At the r2SCAN level, an O atom (bonded to 2 Ga and 2 Zn; 2.21 Å from the defect) at an O vacancy with two H 3.4 and 5.8 Å away (charge +2; as one H on metal and a hydroxyl; the missing O was bonded to 2 Ga and 1 Zn; the metals nearest to the vacant site are Ga at 1.7 Å, Ga at 2.0 Å, Zn at 2.2 Å, Ga at 3.3 Å and Zn at 3.4 Å) in amorphous gallium zinc oxide with an atomic Ga:Zn ratio of 2:1 (remark: not checked against measurements; a learned potential made the glass; includes a lasting rearrangement of the glass; without the cell's charged background, about 0.2 eV higher per unit of positive charge; with the core hole its sign may differ) shows an O 1s binding energy shift without final-state effects, relative to the O average in the defect-free film of 1.03 eV and an initial-state ΔBE(O 1s) vs. the same atom without the defect of 0.70 eV.
At the r2SCAN level, an O atom (bonded to 2 In and 2 Ga; 2.39 Å from the defect) at an O vacancy holding one H (charge -1; as H on metal; the missing O was bonded to 3 In and 1 Ga; nearest metals In at 1.9 Å, Ga at 2.1 Å, In at 2.1 Å, In at 2.6 Å and In at 3.3 Å) in amorphous In-Ga oxide (In:Ga = 2:1) (remark: not checked against measurements; a learned potential made the glass; the structure isn't a minimum in HSE06; it may ionize in a larger cell; metals trap two of the electrons, and in HSE06 such forms are almost never as stable as charge +1; without the cell's charged background, about 0.2 eV higher per unit of positive charge; with the core hole its sign may differ) shows an O 1s binding energy shift without final-state effects, relative to the O average in the defect-free film of -0.12 eV and an initial-state ΔBE(O 1s) vs. the same atom without the defect of -0.52 eV.
According to r2SCAN, an O atom (bonded to 1 Ga and 2 Zn; to 2 Ga and 2 Zn without the defect; 2.20 Å from the defect) at an O vacancy holding two H (charge 0; as two H on metals; the missing O was bonded to 2 Ga and 1 Zn; nearest metals Ga at 1.7 Å, Ga at 1.9 Å, Zn at 2.0 Å, Ga at 3.0 Å and Ga at 3.2 Å) in amorphous gallium zinc oxide with an atomic Ga:Zn ratio of 5:1 (remark: not checked against measurements; a learned potential made the glass; with the core hole its sign may differ) has an O 1s binding energy shift without final-state effects, relative to the O average in the defect-free film of -0.77 eV and an initial-state ΔBE(O 1s) vs. the same atom without the defect of -0.17 eV.
According to r2SCAN, an O atom (bonded to 1 Ga and 2 Zn; 2.79 Å from the defect) at an O vacancy with two H 3.6 and 3.9 Å away (charge +2; as one H on metal and a hydroxyl; the missing O was bonded to 1 In and 3 Zn; the metals nearest to the vacant site are Zn at 1.7 Å, Zn at 2.2 Å, Zn at 2.2 Å, In at 2.5 Å and Zn at 3.0 Å) in amorphous In-Ga-Zn-O (In:Ga:Zn = 2:1:3) (remark: not checked against measurements; a learned potential made the glass; without the cell's charged background, about 0.2 eV higher per unit of positive charge; with the core hole its sign may differ) has an O 1s binding energy shift without final-state effects, relative to the O average in the defect-free film of 0.22 eV and an initial-state ΔBE(O 1s) vs. the same atom without the defect of -0.15 eV.
According to r2SCAN, an O atom (bonded to 1 In and 3 Zn; 3.08 Å from the defect) at interstitial H (charge -1; as H on metal; nearest metals Zn at 1.6 Å, In at 2.0 Å, In at 3.3 Å, In at 3.3 Å and Zn at 3.4 Å) in amorphous In-Ga-Zn-O (In:Ga:Zn = 5:1:6) (remark: not checked against measurements; a learned potential made the glass; usually not the lowest form at this charge; without the cell's charged background, about 0.2 eV higher per unit of positive charge; with the core hole its sign may differ) has an O 1s binding energy shift without final-state effects, relative to the O average in the defect-free film of -0.30 eV and an initial-state ΔBE(O 1s) vs. the same atom without the defect of -0.03 eV.
At the r2SCAN level, an O atom (bonded to 1 In and 2 Ga; 3.54 Å from the defect) at interstitial H (charge +1; as a hydroxyl; nearest metals Ga at 2.4 Å, Ga at 2.6 Å, Ga at 2.9 Å, Ga at 2.9 Å and In at 3.1 Å) in amorphous indium gallium oxide with an atomic In:Ga ratio of 1:5 (remark: not checked against measurements; a learned potential made the glass; includes a lasting rearrangement of the glass; without the cell's charged background, about 0.2 eV higher per unit of positive charge; with the core hole its sign may differ) shows an O 1s binding energy shift without final-state effects, relative to the O average in the defect-free film of -0.20 eV and an initial-state ΔBE(O 1s) vs. the same atom without the defect of 0.17 eV.
At the r2SCAN level, an O atom (bonded to 3 Ga; 3.51 Å from the defect) at interstitial H (charge -1; as a hydroxyl; nearest metals Ga at 2.3 Å, Ga at 2.4 Å, Ga at 2.6 Å, Ga at 2.7 Å and Ga at 2.8 Å) in amorphous In-Ga-Zn oxide (In:Ga:Zn = 1:4:1) (remark: not checked against measurements; a learned potential made the glass; metals trap two of the electrons, and in HSE06 such forms are almost never as stable as charge +1; includes a lasting rearrangement of the glass; without the cell's charged background, about 0.2 eV higher per unit of positive charge; with the core hole its sign may differ) shows an O 1s binding energy shift without final-state effects, relative to the O average in the defect-free film of -0.21 eV and an initial-state ΔBE(O 1s) vs. the same atom without the defect of 0.22 eV.
According to r2SCAN, an O atom (bonded to 2 In, 1 Ga and 1 Zn; 3.19 Å from the defect) at an O vacancy holding one H (charge +1; as H on metal; the missing O was bonded to 1 In and 2 Ga; nearest metals Ga at 1.9 Å, Ga at 2.2 Å, In at 2.8 Å, In at 3.4 Å and In at 3.5 Å) in amorphous In-Ga-Zn-O (In:Ga:Zn = 3:1:1) (remark: not checked against measurements; a learned potential made the glass; without the cell's charged background, about 0.2 eV higher per unit of positive charge; with the core hole its sign may differ) has an O 1s binding energy shift without final-state effects, relative to the O average in the defect-free film of -0.32 eV and an initial-state ΔBE(O 1s) vs. the same atom without the defect of 0.00 eV.
At the r2SCAN level, an O atom (bonded to 2 In and 2 Zn; 3.81 Å from the defect) at an O vacancy holding one H (charge +1; as H on metal; the missing O was bonded to 2 In, 1 Ga and 1 Zn; nearest metals In at 2.0 Å, In at 2.1 Å, Ga at 2.7 Å, Zn at 2.9 Å and Zn at 3.0 Å) in amorphous In-Ga-Zn-O (In:Ga:Zn = 3:2:1) (remark: not checked against measurements; a learned potential made the glass; without the cell's charged background, about 0.2 eV higher per unit of positive charge; with the core hole its sign may differ) shows an O 1s binding energy shift without final-state effects, relative to the O average in the defect-free film of -0.09 eV and an initial-state ΔBE(O 1s) vs. the same atom without the defect of 0.22 eV.
According to r2SCAN, an O atom (bonded to 1 In and 2 Ga; 2.66 Å from the defect) at interstitial H (charge -1; as H on metal; nearest metals Ga at 1.6 Å, Ga at 1.9 Å, Zn at 3.1 Å, In at 3.1 Å and Ga at 3.4 Å) in amorphous In-Ga-Zn-O (In:Ga:Zn = 2:1:2) (remark: not checked against measurements; a learned potential made the glass; usually not the lowest form at this charge; includes a lasting rearrangement of the glass; without the cell's charged background, about 0.2 eV higher per unit of positive charge; with the core hole its sign may differ) has an O 1s binding energy shift without final-state effects, relative to the O average in the defect-free film of 0.12 eV and an initial-state ΔBE(O 1s) vs. the same atom without the defect of -0.12 eV.
At the r2SCAN level, an O atom (bonded to 2 In and 1 Ga; to 3 In and 1 Ga without the defect; 3.08 Å from the defect) at an O vacancy with one H 2.3 Å away (charge -1; as H on metal; the missing O was bonded to 4 In; the metals nearest to the vacant site are Ga at 1.6 Å, In at 2.2 Å, In at 2.3 Å, In at 2.6 Å and In at 3.7 Å) in amorphous indium gallium oxide with an atomic In:Ga ratio of 3:1 (remark: not checked against measurements; a learned potential made the glass; it may ionize in a larger cell; metals trap two of the electrons, and in HSE06 such forms are almost never as stable as charge +1; without the cell's charged background, about 0.2 eV higher per unit of positive charge; with the core hole its sign may differ) shows an O 1s binding energy shift without final-state effects, relative to the O average in the defect-free film of -0.42 eV and an initial-state ΔBE(O 1s) vs. the same atom without the defect of -0.15 eV.
According to r2SCAN, an O atom (neighbours Zn at 1.89 Å (which has 5 O), Zn at 1.98 Å (2 O), Zn at 2.01 Å (5 O), In at 2.16 Å (6 O); 3.8 Å from the defect) at an O vacancy holding one H (charge -1; as H on metal; the missing O was bonded to 5 Zn; nearest metals Zn at 1.8 Å, Zn at 1.9 Å, Zn at 2.1 Å, Zn at 2.2 Å and Zn at 2.3 Å) in amorphous In-Zn oxide (In:Zn = 1:2) (remark: not checked against measurements; a learned potential made the glass; it may ionize in a larger cell; metals trap two of the electrons, and in HSE06 such forms are almost never as stable as charge +1; without the cell's charged background, about 0.2 eV higher per unit of positive charge; with the core hole its sign may differ) has an O 1s binding energy shift without final-state effects, relative to the O average in the defect-free film of -0.34 eV and an initial-state ΔBE(O 1s) vs. the same atom without the defect of -0.26 eV.
According to r2SCAN, an O atom (neighbours Ga at 1.84 Å (which has 4 O), Ga at 1.88 Å (4 O), Ga at 1.98 Å (5 O), In at 2.53 Å (6 O); 2.4 Å from the defect) at an O vacancy (charge +2; the missing O was bonded to 1 In, 2 Ga and 1 Zn; nearest metals In at 2.1 Å, Zn at 2.3 Å, Ga at 2.4 Å, Ga at 2.4 Å and In at 2.8 Å) in amorphous In-Ga-Zn-O (In:Ga:Zn = 1:3:2) (remark: not checked against measurements; a learned potential made the glass; without the cell's charged background, about 0.2 eV higher per unit of positive charge; with the core hole its sign may differ) has an O 1s binding energy shift without final-state effects, relative to the O average in the defect-free film of 0.72 eV and an initial-state ΔBE(O 1s) vs. the same atom without the defect of 0.68 eV.
At the r2SCAN level, an O atom (bonded to 3 In; 3.38 Å from the defect) at an O vacancy (charge +2; the missing O was bonded to 4 In; nearest metals In at 2.1 Å, In at 2.4 Å, In at 2.4 Å, In at 2.7 Å and In at 3.6 Å) in amorphous In-Ga-Zn-O (In:Ga:Zn = 10:1:1) (remark: not checked against measurements; a learned potential made the glass; without the cell's charged background, about 0.2 eV higher per unit of positive charge; with the core hole its sign may differ) shows an O 1s binding energy shift without final-state effects, relative to the O average in the defect-free film of 0.20 eV and an initial-state ΔBE(O 1s) vs. the same atom without the defect of 0.04 eV.
According to r2SCAN, an O atom (bonded to 3 In and 1 Zn; 3.41 Å from the defect) at interstitial H (charge +1; as a hydroxyl; nearest metals Zn at 2.3 Å, Zn at 2.6 Å, In at 2.7 Å, Ga at 2.7 Å and Zn at 2.7 Å) in amorphous InGaZnO4 (cooled at 270 K/ps) (remark: not checked against measurements; a learned potential made the glass; without the cell's charged background, about 0.2 eV higher per unit of positive charge; with the core hole its sign may differ) has an O 1s binding energy shift without final-state effects, relative to the O average in the defect-free film of 0.39 eV and an initial-state ΔBE(O 1s) vs. the same atom without the defect of 0.20 eV.
At the r2SCAN level, an O atom (bonded to 1 In, 1 Ga and 1 Zn; 3.26 Å from the defect) at an O vacancy (charge 0; the missing O was bonded to 2 In and 2 Zn; nearest metals In at 1.5 Å, Zn at 1.8 Å, Zn at 2.2 Å, Ga at 3.0 Å and In at 3.1 Å) in amorphous In-Ga-Zn-O (In:Ga:Zn = 1:1:4) (remark: not checked against measurements; a learned potential made the glass; with the core hole its sign may differ) shows an O 1s binding energy shift without final-state effects, relative to the O average in the defect-free film of 0.20 eV and an initial-state ΔBE(O 1s) vs. the same atom without the defect of 0.56 eV.
According to r2SCAN, an O atom (bonded to 1 In and 2 Ga; 2.67 Å from the defect) at an O vacancy holding two H (charge +2; as one H on metal and a hydroxyl; the missing O was bonded to 2 In and 1 Ga; nearest metals Ga at 1.9 Å, In at 2.3 Å, In at 2.4 Å, In at 3.4 Å and Ga at 3.5 Å) in amorphous indium gallium oxide with an atomic In:Ga ratio of 1:2 (remark: not checked against measurements; a learned potential made the glass; includes a lasting rearrangement of the glass; without the cell's charged background, about 0.2 eV higher per unit of positive charge; with the core hole its sign may differ) has an O 1s binding energy shift without final-state effects, relative to the O average in the defect-free film of 0.28 eV and an initial-state ΔBE(O 1s) vs. the same atom without the defect of -0.06 eV.
According to r2SCAN, an O atom (bonded to 2 In and 1 Ga; 3.83 Å from the defect) at interstitial H (charge +1; as a hydroxyl; nearest metals Ga at 2.3 Å, Ga at 2.4 Å, In at 2.8 Å, Ga at 2.9 Å and In at 3.0 Å) in amorphous In-Ga-Zn oxide (In:Ga:Zn = 1:2:1) (remark: not checked against measurements; a learned potential made the glass; includes a lasting rearrangement of the glass; without the cell's charged background, about 0.2 eV higher per unit of positive charge; with the core hole its sign may differ) has an O 1s binding energy shift without final-state effects, relative to the O average in the defect-free film of 0.28 eV and an initial-state ΔBE(O 1s) vs. the same atom without the defect of 0.45 eV.
According to r2SCAN, an O atom (bonded to 2 In and 2 Zn; 3.78 Å from the defect) at interstitial H (charge +1; as a hydroxyl; nearest metals In at 2.6 Å, In at 2.6 Å, In at 2.7 Å, Zn at 2.8 Å and Zn at 2.9 Å) in amorphous indium zinc oxide with an atomic In:Zn ratio of 2:1 (remark: not checked against measurements; a learned potential made the glass; without the cell's charged background, about 0.2 eV higher per unit of positive charge; with the core hole its sign may differ) has an O 1s binding energy shift without final-state effects, relative to the O average in the defect-free film of 0.25 eV and an initial-state ΔBE(O 1s) vs. the same atom without the defect of -0.01 eV.
According to r2SCAN, an O atom (bonded to 3 In; 3.61 Å from the defect) at interstitial H (charge -1; as a hydroxyl; nearest metals In at 2.6 Å, In at 2.7 Å, In at 2.8 Å, In at 3.5 Å and In at 3.6 Å) in amorphous In2O3 (remark: not checked against measurements; a learned potential made the glass; the structure isn't a minimum in HSE06; it may ionize in a larger cell; metals trap two of the electrons, and in HSE06 such forms are almost never as stable as charge +1; includes a lasting rearrangement of the glass; without the cell's charged background, about 0.2 eV higher per unit of positive charge; with the core hole its sign may differ) has an O 1s binding energy shift without final-state effects, relative to the O average in the defect-free film of -0.29 eV and an initial-state ΔBE(O 1s) vs. the same atom without the defect of 0.01 eV.
At the r2SCAN level, an O atom (bonded to 1 Ga and 3 Zn; 2.88 Å from the defect) at an O vacancy holding one H (charge +1; as H on metal; the missing O was bonded to 2 Ga and 1 Zn; nearest metals Zn at 1.9 Å, Ga at 2.0 Å, Ga at 2.4 Å, Zn at 3.2 Å and Ga at 3.3 Å) in amorphous gallium zinc oxide with an atomic Ga:Zn ratio of 1:2 (remark: not checked against measurements; a learned potential made the glass; without the cell's charged background, about 0.2 eV higher per unit of positive charge; with the core hole its sign may differ) shows an O 1s binding energy shift without final-state effects, relative to the O average in the defect-free film of 0.45 eV and an initial-state ΔBE(O 1s) vs. the same atom without the defect of 0.00 eV.
According to r2SCAN, an O atom (neighbours Zn at 1.95 Å (which has 3 O), In at 2.10 Å (5 O), In at 2.28 Å (6 O), In at 2.32 Å (5 O); 2.02 Å from the defect) at an O vacancy holding one H (charge +1; as H on metal; the missing O was bonded to 2 In and 2 Zn; nearest metals Zn at 1.9 Å, Zn at 2.0 Å, In at 2.2 Å, In at 2.4 Å and Ga at 3.3 Å) in amorphous In-Ga-Zn oxide (In:Ga:Zn = 5:1:3) (remark: not checked against measurements; a learned potential made the glass; without the cell's charged background, about 0.2 eV higher per unit of positive charge; with the core hole its sign may differ) has an O 1s binding energy shift without final-state effects, relative to the O average in the defect-free film of 0.15 eV and an initial-state ΔBE(O 1s) vs. the same atom without the defect of 0.62 eV.
At the r2SCAN level, an O atom (bonded to 2 In and 1 Ga; 3.39 Å from the defect) at interstitial H (charge +1; as a hydroxyl; nearest metals Zn at 2.3 Å, Zn at 2.4 Å, Ga at 2.8 Å, Zn at 3.1 Å and Ga at 3.2 Å) in amorphous In-Ga-Zn-O (In:Ga:Zn = 1:1:2) (remark: not checked against measurements; a learned potential made the glass; without the cell's charged background, about 0.2 eV higher per unit of positive charge; with the core hole its sign may differ) shows an O 1s binding energy shift without final-state effects, relative to the O average in the defect-free film of -0.04 eV and an initial-state ΔBE(O 1s) vs. the same atom without the defect of -0.01 eV.
At the r2SCAN level, an O atom (bonded to 3 Ga; 3.09 Å from the defect) at an O vacancy (charge 0; the missing O was bonded to 1 In and 2 Ga; nearest metals Ga at 1.6 Å, Ga at 1.6 Å, In at 2.3 Å, Ga at 3.5 Å and Ga at 3.8 Å) in amorphous In-Ga-Zn-O (In:Ga:Zn = 2:3:1) (remark: not checked against measurements; a learned potential made the glass; with the core hole its sign may differ) shows an O 1s binding energy shift without final-state effects, relative to the O average in the defect-free film of -0.12 eV and an initial-state ΔBE(O 1s) vs. the same atom without the defect of -0.10 eV.
At the r2SCAN level, an O atom (neighbours Ga at 1.85 Å (which has 4 O), Ga at 1.87 Å (4 O), Ga at 1.93 Å (4 O)) in Ga2O3 with an amorphous structure (defect-free quenched configuration #6) (remark: not checked against measurements; a learned potential made the glass) shows an O 1s binding energy shift without final-state effects, relative to the O average in the defect-free film of 0.36 eV.
At the r2SCAN level, an O atom (bonded to 2 Ga and 2 Zn; to 1 Ga and 2 Zn without the defect; 3.90 Å from the defect) at an O vacancy holding two H (charge 0; as two H on metals; the missing O was bonded to 2 Ga and 1 Zn; nearest metals Ga at 1.8 Å, Zn at 2.0 Å, Zn at 3.0 Å, Zn at 3.1 Å and Ga at 3.2 Å) in amorphous gallium zinc oxide with an atomic Ga:Zn ratio of 1:1 (remark: not checked against measurements; a learned potential made the glass; includes a lasting rearrangement of the glass; with the core hole its sign may differ) shows an O 1s binding energy shift without final-state effects, relative to the O average in the defect-free film of 0.08 eV and an initial-state ΔBE(O 1s) vs. the same atom without the defect of 0.46 eV.
At the r2SCAN level, an O atom (bonded to 2 In and 2 Zn; 2.41 Å from the defect) at an O vacancy (charge +2; the missing O was bonded to 2 In and 2 Zn; nearest metals Zn at 2.4 Å, In at 2.5 Å, Zn at 2.7 Å, In at 2.8 Å and Zn at 2.9 Å) in amorphous In-Zn oxide (In:Zn = 1:1) (remark: not checked against measurements; a learned potential made the glass; without the cell's charged background, about 0.2 eV higher per unit of positive charge; with the core hole its sign may differ) shows an O 1s binding energy shift without final-state effects, relative to the O average in the defect-free film of 0.63 eV and an initial-state ΔBE(O 1s) vs. the same atom without the defect of 0.31 eV.
At the r2SCAN level, an O atom (bonded to 1 In and 3 Zn; to 1 In and 2 Zn without the defect; 2.68 Å from the defect) at an O vacancy with one H 2.5 Å away (charge -1; as H on metal; the missing O was bonded to 1 In and 3 Zn; the metals nearest to the vacant site are Zn at 1.5 Å, Zn at 1.7 Å, In at 2.1 Å, Zn at 2.1 Å and Zn at 3.1 Å) in amorphous indium zinc oxide with an atomic In:Zn ratio of 1:3 (remark: not checked against measurements; a learned potential made the glass; it may ionize in a larger cell; metals trap two of the electrons, and in HSE06 such forms are almost never as stable as charge +1; without the cell's charged background, about 0.2 eV higher per unit of positive charge; with the core hole its sign may differ) shows an O 1s binding energy shift without final-state effects, relative to the O average in the defect-free film of -0.06 eV and an initial-state ΔBE(O 1s) vs. the same atom without the defect of 0.55 eV.
According to r2SCAN, an O atom (bonded to 3 In and 1 Ga; 3.30 Å from the defect) at interstitial H (charge -1; as a hydroxyl; nearest metals Ga at 2.3 Å, Ga at 2.6 Å, In at 2.6 Å, Ga at 2.6 Å and In at 2.7 Å) in amorphous indium gallium oxide with an atomic In:Ga ratio of 1:1 (remark: not checked against measurements; a learned potential made the glass; metals trap two of the electrons, and in HSE06 such forms are almost never as stable as charge +1; includes a lasting rearrangement of the glass; without the cell's charged background, about 0.2 eV higher per unit of positive charge; with the core hole its sign may differ) has an O 1s binding energy shift without final-state effects, relative to the O average in the defect-free film of -0.07 eV and an initial-state ΔBE(O 1s) vs. the same atom without the defect of 0.05 eV.
According to r2SCAN, an O atom (bonded to 1 Ga and 3 Zn; 3.83 Å from the defect) at interstitial H (charge -1; as a hydroxyl; nearest metals Ga at 2.4 Å, Zn at 2.4 Å, Zn at 2.8 Å, Zn at 3.0 Å and Zn at 3.1 Å) in amorphous gallium zinc oxide with an atomic Ga:Zn ratio of 1:5 (remark: not checked against measurements; a learned potential made the glass; metals trap two of the electrons, and in HSE06 such forms are almost never as stable as charge +1; includes a lasting rearrangement of the glass; without the cell's charged background, about 0.2 eV higher per unit of positive charge; with the core hole its sign may differ) has an O 1s binding energy shift without final-state effects, relative to the O average in the defect-free film of 0.32 eV and an initial-state ΔBE(O 1s) vs. the same atom without the defect of 0.07 eV.
At the r2SCAN level, an O atom (bonded to 4 In; 3.40 Å from the defect) at an O vacancy with one H 4.1 Å away (charge +1; as H on metal; the missing O was bonded to 4 In; the metals nearest to the vacant site are In at 2.2 Å, In at 2.3 Å, In at 2.5 Å, In at 2.7 Å and Zn at 2.9 Å) in amorphous indium zinc oxide with an atomic In:Zn ratio of 5:1 (remark: not checked against measurements; a learned potential made the glass; without the cell's charged background, about 0.2 eV higher per unit of positive charge; with the core hole its sign may differ) shows an O 1s binding energy shift without final-state effects, relative to the O average in the defect-free film of -0.01 eV and an initial-state ΔBE(O 1s) vs. the same atom without the defect of -0.07 eV.
According to r2SCAN, an O atom (bonded to 3 Zn; 2.97 Å from the defect) at an O vacancy with one H 4.0 Å away (charge -1; as H on metal; the missing O was bonded to 2 Ga and 2 Zn; the metals nearest to the vacant site are Ga at 1.3 Å, Zn at 1.8 Å, Zn at 2.0 Å, Zn at 3.1 Å and Ga at 3.6 Å) in amorphous In-Ga-Zn-O (In:Ga:Zn = 1:3:6) (remark: not checked against measurements; a learned potential made the glass; metals trap two of the electrons, and in HSE06 such forms are almost never as stable as charge +1; includes a lasting rearrangement of the glass; without the cell's charged background, about 0.2 eV higher per unit of positive charge; with the core hole its sign may differ) has an O 1s binding energy shift without final-state effects, relative to the O average in the defect-free film of -0.76 eV and an initial-state ΔBE(O 1s) vs. the same atom without the defect of -0.07 eV.